Calculated properties

[vdW-DF] V3S4 (P6_3/m), (0001) surface, 8.0 Å thick: calculated band gap = 0.00 eV